When the band of the twist of CH2 bonded to C and N (one mode per cell) at the reacting site after the step Ge-H* + Hf(NEtMe)4 → Ge-NEtMe* + HfH(NEtMe)3 on H/Ge(100)-(2×1) at 1 ML coverage (one H on each dimerized Ge) (1.3 nm² surface cell) is calculated with DFT-PBEsol (remark: not checked against measurements; the product may have lower forms), the IIR per cell (E ⊥ surface) is 0.1 km/mol. We ran DFT-r2SCAN on polar orthorhombic ZrO2 with Ce substituting for 12.5% of the cations (epitaxial constraint: polar phase (001), biaxial strain +2%, orientation of lowest energy for this phase, 1 SQS, Zr28Ce4O64) (remark: not checked against measurements) and found that its calculated electronic band gap (counting any defect levels) is 2.21 eV.